Simulation summary

At the PBEsol level, Ag5In4 (#139) shows a density of states within about 0.2 eV of the Fermi energy of 0.344 states/eV per atom. According to HSE06, CoIn4 (#229) has a density of states within about 0.2 eV of the Fermi energy of 0.336 states/eV per atom, a spin polarisation near the Fermi level of 25.46 % and a largest local magnetic moment (spin contribution) of 1.637 μB.